DFT results

Task: estimate the PBEsol result for WHf2S6 (P-31m).
Answer: formation energy -1.07 eV per atom

Q: What does PBEsol+DMFT give for zeta-FeZn$_{13}$?
A: The largest persistent d-electron local moment in the paramagnet is 0.320 μB and the maximum instantaneous local moment of a d shell is 1.639 μB.

Q: What does rMS-RPBEl give for a Ta$_{\mathrm{Mo}}$ center in AlMoPd$_6$ (P4/mmm) (1-in-4 replacement) (remark: doubtful: it includes the strain energy of another functional's geometry)?
A: The energy of substitution is -2.06 eV.

Task: estimate the HSE06 result for a Ga$_{\mathrm{Zn}}$ center (site 1 of 3) in SiSr$_4$Zn$_3$ (Pmm2) (1-in-12 replacement).
Answer: density of electronic states g(E) within roughly 0.4 eV on either side of the Fermi level 0.565 states/eV per atom